Calculated properties

Si2CGe [C2], (100) surface, 12.0 Å film by rMS-RPBEl -> electron affinity (EA) 4.55 eV
Sc7Si2Te2 [Imm2] by DFT-PBEsol -> near-Fermi-level density of states (DOS, window half-width ≈ 0.4 eV) 1.017 states/eV per atom